(0 0 1)-oriented Pd<sub>2</sub>CsAs<sub>2</sub> surface (Cmcm, orthorhombic) by r²SCAN → γ<sub>surf</sub> 0.30 J/m²
RbKCuP (P21/m) by r2SCAN+rVV10 → shear modulus μ 12 GPa, elastic modulus (E) 31 GPa
Ni<sub>3</sub>CaO<sub>7</sub> (R-3, rhombohedral) by r2SCAN+U+rVV10, with faces that a learned potential relaxed and DFT didn't → energy of formation of a 5 nm nanocrystal based on surface slabs optimised with an ML potential instead of DFT -1.090 eV/atom
GaNaCs<sub>2</sub>As<sub>2</sub> (Ibam, orthorhombic) by G0W0@r2SCAN → theoretical E<sub>g</sub>^G₀W₀ 2.17 eV
La<sub>2</sub>C<sub>2</sub>N (C2/m, monoclinic) by r²SCAN → theoretical density 5.90 g/cm3, decomposition energy ΔE<sub>d</sub> (compound minus competing phases) 43 meV atom⁻¹, cohesive energy E<sub>c</sub> 6.33 eV/atom, D(E<sub>F</sub>) 0.32 per eV per atom
In<sub>2</sub>CdGeN<sub>4</sub> (I-4, tetragonal) by r²SCAN → total magnetic moment per atom 0.00 μ_B/atom
(VO)2(SeO3)3 (P21/c) by r²SCAN → ε<sub>STH</sub> − ε<sub>VBM</sub> 1.68 eV, hole self-trapping energy 0.66 eV
Al2HfO5 (P2/m) by HSE → theoretical smallest valence-to-conduction band separation at the same k-point 5.64 eV